Calculations on a (311)-oriented L12 NbIr3 surface (4.7 Å film) with r2SCAN meta-GGA yield a mean nearest-neighbour (NN) spacing of 2.584 angstrom, a separation of the film's two opposite outermost atomic planes of 3.406 angstrom and a shortest interatomic distance of 2.559 angstrom.
Calculations on neutral interstitial Ga in sodium barium gallium fluoride (NaBaGaF6) (P312) (27-atom cell) with HISS yield a calculated largest Eg near the Fermi energy of 2.728 eV, a calculated gap between the highest occupied and lowest unoccupied levels of 2.203 eV, a total spin magnetic moment of the cell of 1 μ_B and a maximum spin magnetic moment on a single atom of 0.146 μ_B.
With DFT (PBEsol), we obtain for a (110)-oriented intermetallic ZrCu2Ga surface (Fm-3m) (6.5 Å film) a surface energy γ of 1.79 J m⁻².
Calculations on a Bi dopant on a Se site in ordered Mg0.25Cd0.75Se (P-43m) (1 in 16) with HSE06 hybrid DFT yield a calculated largest Eg near the Fermi energy of 1.152 eV and a calculated gap between the highest occupied and lowest unoccupied levels of 0.000 eV.